Computed values

## surface reaction CH<sub>3</sub>C(CH<sub>2</sub>)CHC(CH<sub>3</sub>)CH<sub>2</sub>O_ads → CH<sub>3</sub>C(CH)CHC(CH<sub>3</sub>)CH<sub>2</sub>O_ads + H_ads on single-crystal Ru(0001)
r2SCAN+rVV10//rev-vdW-DF2 results
remark: not checked against measurements
ΔE<sub>r</sub> (each adsorbed species calculated separately): -0.58 eV

## Mo(321) surface reaction step Al(CH<sub>3</sub>)<sub>3</sub>F(s) + MoF<sub>5</sub>(s) → Al(CH<sub>3</sub>)<sub>2</sub>F(s) + Mo(CH<sub>3</sub>)F<sub>5</sub>(s), with (s) denoting an adsorbed surface species
rev-vdW-DF2 results
remark: this method puts whole depositions too far uphill; a bond is so stretched that an adsorbate may be little more than its pieces
ΔE<sub>r</sub> (each adsorbed species calculated separately): 0.36 eV

## low-cristobalite SiO<sub>2</sub>(101) with 4.9 F per nm², etch step (*O)SiF3 + *Si-F → *O-*Si + SiF4(g) (SiF4 leaving, with a neighbour's F; once the site has reacted with 2 HF), surface area of 1.63 nm² per cell
ωB97M-V//r2SCAN+rVV10 results
remark: not checked against measurements
reaction energy with the products still adsorbed: 2.62 eV

## the reaction Co(Me-amd)2* + H* → Co(Me-amd)* + HMe-amd* on Si-terminated CoSi2(111), HMe-amd: N,N'-dimethylacetamidine, Me-amd: N,N'-dimethylacetamidinate
rev-vdW-DF2 results
remark: this method puts whole depositions too far uphill
ΔE<sub>r</sub> (each adsorbed species calculated separately): -0.71 eV

## reaction Rh(EtCp)(cod)* + H* → Rh(cod)* + EtCpH* on Rh(111), EtCpH: 1-ethylcyclopentadiene, cod: 1,5-cyclooctadiene
rev-vdW-DF2 results
remark: this method puts whole depositions too far uphill
ΔE<sub>r</sub> (each adsorbed species calculated separately): -1.50 eV

## TiN(111) terminated by a full O overlayer where the next N plane would sit, with one H per three O, reaction O-H* + AlMe3 → O-AlMe2* + CH4 (AlMe3 = trimethylaluminium), A = 0.93 nm² per cell
RPBE//r2SCAN+rVV10 results
remark: not checked against measurements
ΔE, separated reactants → adsorbed products: -1.07 eV
ΔE<sub>rxn</sub> (separated reactants → separated products): -1.30 eV
ΔE<sub>r</sub> for non-interacting reactants going to non-interacting products, with the surface annealed: -1.62 eV
E<sub>des</sub> of the gaseous product: -0.23 eV

## BHOC(CF<sub>3</sub>)(CHC(CF<sub>3</sub>)(O))* → hfac* + BH* on Ir(211), hfac: hexafluoroacetylacetonate
RPBE//rev-vdW-DF2 results
remark: not checked against measurements
ΔE<sub>r</sub> (each adsorbed species calculated separately): -0.62 eV

## H-terminated Si<sub>0.5</sub>Ge<sub>0.5</sub>(100)-(2×1) (one H per dimer atom), reaction Ge-H* + SiH4 → Ge-SiH3* + H2, A = 1.22 nm² per cell
HSE06-D3(BJ)//r2SCAN+rVV10 results
remark: not checked against measurements; one random arrangement of the alloy
ΔE, separated reactants → adsorbed products: -0.43 eV
ΔE<sub>rxn</sub> (separated reactants → separated products): -0.39 eV
E<sub>des</sub> of the gaseous product: 0.05 eV

## bare copper(111), reaction RuO4 → RuO3* + O* at a full inhibitor layer of hexafluoroacetylacetone (enol) (bound by Hhfac → C5HO2F6* + ½ H2; 2.7 per nm²), A = 1.48 nm² per cell
optB88-vdW//r2SCAN+rVV10 results
remark: not checked against measurements; the inhibitors move aside, over an unknown barrier
ΔE, separated reactants → adsorbed products: -1.77 eV

## surface reaction CH<sub>3</sub>N(C)CHCN(CH)CH<sub>3</sub>_ads → CH<sub>3</sub>N(C)CHCN(C)CH<sub>3</sub>_ads + H_ads on single-crystal Co(0001)
r2SCAN+rVV10//rev-vdW-DF2 results
remark: not checked against measurements
ΔE<sub>r</sub> (each adsorbed species calculated separately): -0.18 eV

## amorphous Si<sub>3</sub>N<sub>4</sub> surface with 4.3 NH<sub>2</sub> nm⁻² and 4.3 NH nm⁻², reaction N-H* + MoCl5 → N-MoCl4* + HCl at a full inhibitor layer of trichloro(propyl)silane (bound by Si(nPr)Cl3 + H* → SiC3H7Cl2* + HCl; 2.6 per nm²), less one molecule per cell,, A = 1.16 nm² per cell
rev-vdW-DF2//r2SCAN+rVV10 results
remark: not checked against measurements; its edge-sharing tetrahedra may be unusually reactive; one patch of a glass that a learned potential made; the separated products may be too high; the slab has a lower form
ΔE<sub>rxn</sub> (separated reactants → separated products): 0.20 eV

## the reaction AlH(Me-amd)* → AlH* + Me-amd* on Ni(111), Me-amd: N,N'-dimethylacetamidinate
RPBE//rev-vdW-DF2 results
remark: this method puts whole depositions too far uphill
ΔE<sub>r</sub> (each adsorbed species calculated separately): 0.01 eV

## splitting of SiH<sub>2</sub>CH<sub>3</sub>* into CH<sub>3</sub>* + SiH<sub>2</sub>* on the mixed cobalt/silicon-terminated CoSi(100) surface
r2SCAN+rVV10//rev-vdW-DF2 results
remark: not checked against measurements; the slab's lower magnetic state isn't used
ΔE<sub>r</sub> (each adsorbed species calculated separately): 0.14 eV

## the reaction Ti(CH3CH(CH3)O)* + H* → Ti* + CH3CH(CH3)OH* on Si-terminated C54-TiSi2(111)
optB88-vdW//rev-vdW-DF2 results
remark: this method puts whole depositions too far uphill
ΔE<sub>r</sub> (each adsorbed species calculated separately): 1.83 eV

## the reaction Al(C2H5)F2* → AlF2* + C2H5* on Al/Ir-terminated IrAl(110)
RPBE//rev-vdW-DF2 results
remark: this method puts whole depositions too far uphill
ΔE<sub>r</sub> (each adsorbed species calculated separately): -0.09 eV

## dissociation of adsorbed CH<sub>2</sub>OH into adsorbed HCHO and an adsorbed H atom on Al-terminated γ-TiAl(110)
RPBE//rev-vdW-DF2 results
remark: not checked against measurements
ΔE<sub>r</sub> (each adsorbed species calculated separately): -0.93 eV

## amorphous HfO<sub>2</sub> with 6.7 OH/nm², reaction tBuCOOH → O2CtBu* + H* (by O-H scission; tBuCOOH = pivalic acid), A = 1.19 nm² per cell
rev-vdW-DF2//r2SCAN+rVV10 results
remark: not checked against measurements; one patch of a glass that a learned potential made; other bonds change too
ΔE, separated reactants → adsorbed products: -1.49 eV

## reaction ZrI2* + H* → ZrI* + HI* on Si-terminated ZrSi2(021) (axes c < a < b)
rev-vdW-DF2 results
remark: this method puts whole depositions too far uphill
ΔE<sub>r</sub> (each adsorbed species calculated separately): 2.03 eV

## MoCl<sub>5</sub> + SiCl<sub>3</sub> → MoCl<sub>4</sub> + SiCl<sub>4</sub> reaction with all species adsorbed on Si-terminated Mo<sub>3</sub>Si(110)
optB88-vdW//rev-vdW-DF2 results
remark: this method puts whole depositions too far uphill
ΔE<sub>r</sub> (each adsorbed species calculated separately): 0.69 eV

## amorphous Ta<sub>2</sub>O<sub>5</sub> substrate (OH coverage 4.7 nm⁻²) bearing the MoCl<sub>4</sub>* and Cl* fragments of MoCl<sub>5</sub> in a relaxed configuration where Mo has pulled one O off the surface, reaction MoOCl4* + H2 → MoHCl4(OH)*, A = 1.27 nm² per cell
r2SCAN+rVV10 results
remark: not checked against measurements; one patch of a glass that a learned potential made; the precursor's own reaction is doubtful; the reference surface relaxed to a lower form; the slab has a lower form
ΔE, separated reactants → adsorbed products: 0.81 eV

## WO((CH<sub>3</sub>)<sub>3</sub>CN)* → WO* + (CH<sub>3</sub>)<sub>3</sub>CN* on the W(110) surface
RPBE//rev-vdW-DF2 results
remark: this method puts whole depositions too far uphill
ΔE<sub>r</sub> (each adsorbed species calculated separately): 0.19 eV

## reaction Al(C2H5)2(Cp)* → Al(C2H5)2* + (Cp)* on Al/Rh-terminated RhAl(110)
rev-vdW-DF2 results
remark: this method puts whole depositions too far uphill
ΔE<sub>r</sub> (each adsorbed species calculated separately): 0.10 eV